First-principles data

compound & space group & system & functional & remark & calculated band gap [eV] & experimental value \\
\hline
TiRuRhAl & F$\bar{4}$3m, #216 & - & DFT (LDA) & - & 0.00 & - \\
IrAl$_8$ & I4/mmm, #139 & -0.75% biaxial strain in the (110) plane & HISS & - & 0.00 & - \\
C2H12F6N6Ti & C2/m & - & GW (G₀W₀@r²SCAN) & - & 7.07 & - \\
Sr$_2$CdPBi & P2$_1$/m, #11 & - & HISS & - & 0.75 & - \\
CsKLaBiTe$_4$ & P2/m, #10 & - & sX-LDA & - & 1.63 & - \\
BaIr & Cmcm, #63 & - & DFT (r2SCAN) & - & 0.00 & - \\
Al$_2$Au$_2$Sn & P3m1, #156 & on the lattice of Ga2Au2Sn & DFT-PBEsol & - & 0.00 & - \\
VHg & R$\bar{3}$m, #166 & - & DFT (r2SCAN) & not the ground state; doubtful: it relaxed to a cell whose proportions differ from the given one's by over 8% & 0.00 & - \\
Cs$_2$NaLi$_2$Br$_5$ & P$\bar{1}$, #2 & - & DFT-PBEsol & - & 4.13 & - \\
HfZr$_3$N$_4$ & C2/m, #12 & +1.5% uniaxial strain along [100], other dimensions held & vdW-DF2 & - & 0.00 & - \\
In2BAl2P5 & I-4m2 & - & hybrid DFT (HSE06) & - & 1.40 & - \\
HgZn$_4$S$_2$Te$_3$ & Cm, #8 & - & DFT-PBEsol & - & 0.56 & - \\
C$_{20}$H$_{18}$ & C2, #5 & - & r²SCAN+D3(BJ) & - & 3.10 & - \\
C2H18CdN2O12S2 & P-1 & +0.8% biaxial strain in the (001) plane & DFT (r2SCAN) & - & 5.42 & - \\
Ni (nickel) & R$\bar{3}$m, #166 & - & DFT-PBEsol & - & 0.00 & Ni (phase not stated): band gap = 0 eV (a metal, no gap) \\
orthorhombic bismuth triselenide & - & - & hybrid DFT (HSE06) & - & 1.51 & Bi2Se3 (tetradymite, R-3m): band gap = 0.27 eV (298 K) \\
SnGe$_3$Te$_4$ & R$\bar{3}$m, #166 & - & N12 & - & 0.17 & - \\
Cu$_3$SbTe$_4$ & C2/m, #12 & - & hybrid DFT (HSE06) & - & 0.00 & - \\
CsKTi2O12I2 & C2 & +1.6% biaxial strain in the (001) plane & hybrid DFT (HSE06) & - & 3.76 & - \\
C$_{13}$H$_{17}$Br$_2$N$_5$O$_2$Pt & P$\bar{1}$, #2 & on the lattice of C13H17Cl2N5O2Pt & M05-2X & - & 5.82 & - \\
MgTiCl$_6$ & R$\bar{3}$, #148 & - & HISS & - & 3.77 & - \\
TiSn2O6 & P-31m & P-31m order with 67% unlike pairs & DFT (r2SCAN) & - & 2.72 & - \\
Pb$_4$CdTe$_5$ & Immm, #71 & - & hybrid DFT (HSE06) & - & 0.52 & - \\
LaPd$_5$Al$_4$ & P4/mmm, #123 & - & rev-vdW-DF2 & - & 0.00 & - \\
Sr$_3$MgFe$_2$O$_9$ & P$\bar{3}$m1, #164 & -3% biaxial strain in the (0001) plane & hybrid DFT (HSE06) & - & 1.32 & - \\
Rb$_2$GeClBr$_5$ & I4mm, #107 & - & DFT-PBEsol & - & 0.68 & - \\
Co$_3$PtAl$_4$ & Pmmm, #47 & on the lattice of Ru3PtAl4 & hybrid DFT (HSE06) & - & 0.00 & - \\
Mg4Pt3Hg & P4/mmm & - & r²SCAN-L & - & 0.00 & - \\
BaCaN$_4$ & C2, #5 & +4.5% shear strain between [001] and [010] & hybrid DFT (HSE06) & - & 0.00 & - \\
In6TeSe2S3 & P3m1 & -1% uniaxial strain along [11-20] & HSE06+D3 & - & 0.68 & - \\
C$_4$H$_{12}$F$_4$O$_2$S$_2$Sn$_2$ & P$\bar{1}$, #2 & - & HISS+SOC & - & 5.48 & - \\
Mg$_3$Hg$_2$SeTe$_4$ & R3m, #160 & -2% biaxial strain in the (0001) plane & hybrid DFT (HSE06) & - & 1.19 & - \\